DFT results

Calculations on CaCoN3 [Pmma] with r²SCAN yield a volume of 13.9 Å3/atom. With r2SCAN+rVV10, we obtain for Tm6FeSb2 [P-62m] a density of electronic states at εF of 0.59 per eV per atom. Calculations on AmSeS [P21/c] with r²SCAN yield a volume of 22.6 Å3/atom. Calculations on NbVPd4 [Pmmm] with r²SCAN yield a formation energy per atom of -0.37 eV atom⁻¹. With r²SCAN, we obtain for BaCl2·H2O [Pnma] an elastic stiffness C44 of 0.4 GPa, an elastic stiffness C55 of 9.7 GPa and an elastic stiffness C66 of 12.8 GPa. Calculations on C20H25NO5 [P1] with r2SCAN+rVV10 yield an elastic stiffness C44 of 7.3 GPa, an elastic stiffness C55 of 3.2 GPa, an elastic stiffness C66 of 5.0 GPa, an elastic stiffness C14 of -0.4 GPa, an elastic stiffness C15 of -0.3 GPa and an elastic stiffness C16 of -0.2 GPa. Calculations on CaZrSb [P4/nmm] with r2SCAN+rVV10 yield a Zr quadrupolar coupling magnitude of 13.1 MHz, a max. NQR freq. (Zr) of 3.92 MHz, a Vzz at the Sb nucleus of 0.79 ×10²¹ V/m², an asymmetry parameter η of the Sb EFG tensor of 0.00, a Sb quadrupolar coupling magnitude of 10.4 MHz and a max. NQR freq. (Sb) of 3.13 MHz. Calculations on Ba3Bi2O8 [R-3m] with r²SCAN yield an effective hole mass parallel to the ab plane of 4.2 m_0 and a hole effective mass along the c axis of 0.74 m_0. With r2SCAN+rVV10, we obtain for K2VSe2S [P-1] an average volume of potassium atoms by Bader partitioning of 21.9 Å3, an average volume of vanadium atoms by Bader partitioning of 10.8 Å3, an average volume of selenium atoms by Bader partitioning of 43.5 Å3 and an average volume of sulfur atoms by Bader partitioning of 32.4 Å3. With r²SCAN, we obtain for Ra2LaTaO6 [C2/m] a Vzz at the Ta nucleus of 0.61 ×10²¹ V/m², an asymmetry parameter η of the Ta EFG tensor of 0.81, a Ta quadrupolar coupling magnitude of 47.1 MHz and a max. NQR freq. (Ta) of 9.37 MHz. With r2SCAN+U, we obtain for CaBiCrO5 [P2_1/c] an elastic stiffness C11 of 75.4 GPa, an elastic stiffness C12 of 29.6 GPa, an elastic stiffness C13 of 33.3 GPa, an elastic stiffness C22 of 115 GPa, an elastic stiffness C23 of 51.3 GPa and an elastic stiffness C33 of 101 GPa. Calculations on BaSiF6 [Fm-3m] with r²SCAN yield a modulus of rigidity of 16.5 GPa, a Young's modulus (Y) of 44.5 GPa, a Poisson's ratio σ of 0.35, a crystallographic density Dx of 2.95 g/cm³, an inverse volume compressibility of 48.3 GPa and an A^U of 11. When BaSiF6 (R-3m) is measured, the density is 4.279 g/cm³ (listed as specific gravity). Calculations on NdHo3S6 [P21/m] with r²SCAN yield an E(VB) − E(VB−1) of 0.33 eV. With r2SCAN+U, we obtain for CaInPuCl6 [P-31c] a formation energy per atom of -2.19 eV atom⁻¹. Calculations on CsAuPaTe3 [Cmcm] with r2SCAN+rVV10 shifted to the HSE06 gap yield a calculated offset of the absorption onset above the band gap of 0.08 eV, a direct absorption onset at α = 10 μm⁻¹ of 2.91 eV, a linear absorption coefficient (direct transitions, 589 nm) of 1.7 per μm and a maximum theoretical PV efficiency for a 0.5-micrometer-thick absorber (direct absorption only) of 20.8 %. With r2SCAN+rVV10, we obtain for RbSnClF2 [Cm] a volume of 24.6 Å3/atom. Calculations on HfTaCAs [P63mc] with r²SCAN yield a number of electrons in occupied 5d states per Hf atom of 3.0, a number of electrons in occupied 5d states per Ta atom of 3.9, an occupied Ta 5d band center relative to the Fermi level of -3.66 eV, a number of electrons in occupied 2p states per C atom of 3.3, an occupied C 2p band center relative to the Fermi level of -4.33 eV and a number of electrons in occupied 4s states per As atom of 1.5. Calculations on RbAg3ZrSe4 [P-43m] with r2SCAN+rVV10 yield an energy above the hull (EAH) of 103 meV atom⁻¹, a cohesive energy (E_coh) of 3.80 eV atom⁻¹ and a crystallographic density Dx of 4.89 g/cm³. Calculations on ThP2 [Pnma] with r²SCAN yield an optical absorption per unit volume of a small spherical particle in water between 400 and 700 nm of 7.1 μm²/μm³ and an optical absorption per unit volume of a small spherical particle in water between 700 and 1350 nm of 2.3 μm²/μm³. Calculations on Ba2CrH7 [C2/c] with r²SCAN yield a hole effective mass along the c axis of 23 m_0 and a m*h,b of 35 m_0. With r²SCAN, we obtain for ZrNbNi2Ge4 [P4mm] an Im ε_inter at ħω = 0.5 eV of 57, an Im ε_inter at ħω = 0.75 eV of 50, an Im ε_inter at ħω = 1 eV of 35, an Im ε_inter at ħω = 1.25 eV of 29, an Im ε_inter at ħω = 1.5 eV of 28 and an Im ε_inter at ħω = 2 eV of 24. With r2SCAN+rVV10, we obtain for Fr4CrS4 [P4_2/nmc] a Vzz at the S nucleus of 5.03 ×10²¹ V/m², an asymmetry parameter η of the S EFG tensor of 0.21, a S quadrupolar coupling magnitude of 8.45 MHz and a max. NQR freq. (S) of 4.25 MHz. Calculations on NiIr3 [Cmmm] with r²SCAN yield an ε′(633 nm) of -23 and an imaginary dielectric function ε2(633 nm) of 32. Calculations on C9H12INO3 [P2_1] with r2SCAN+rVV10 yield an elastic stiffness C46 of 4.3 GPa. With r²SCAN, we obtain for Fe2NiAl [F-43m] a density of electronic states at εF of 0.31 per eV per atom. Calculations on Cs2Na2ThO4 [C2/m] with r²SCAN yield a number of electrons in occupied 2p states per O atom of 5.1 and an occupied O 2p band center relative to the valence band maximum of -1.05 eV. With r2SCAN+rVV10, we obtain for C12H15N5O8 [P-1] an energy above the hull (EAH) of 129 meV atom⁻¹, a cohesive energy (E_coh) of 4.90 eV atom⁻¹ and a crystallographic density Dx of 1.70 g/cm³. Calculations on VCoAl5 [P4/mmm] with r²SCAN yield a modulus of rigidity of 85.2 GPa, a Young's modulus (Y) of 206 GPa, a Poisson's ratio σ of 0.21, a crystallographic density Dx of 3.92 g/cm³, an inverse volume compressibility of 117 GPa and an A^U of 0.09. With r²SCAN, we obtain for Sc3TaAl8 [R3m] an average volume of scandium atoms by Bader partitioning of 12.3 Å3, an average volume of tantalum atoms by Bader partitioning of 22.6 Å3 and an average volume of aluminum atoms by Bader partitioning of 18.4 Å3. With r2SCAN+U, we obtain for Tl3MgNi2F9 [P-3m1] an energy separation to the next valence band of the same spin of 0.06 eV. Calculations on PbSb4S7 [P21/m] with r2SCAN+rVV10 yield an energy above the hull (EAH) of 9 meV atom⁻¹, a cohesive energy (E_coh) of 3.36 eV atom⁻¹, a crystallographic density Dx of 5.08 g/cm³ and a formation energy with SOC of -0.348 eV atom⁻¹. Calculations on Pa2U2Se7 [Imm2] with HSE06 yield a calculated smallest direct band-gap energy Eg,dir of 0.27 eV.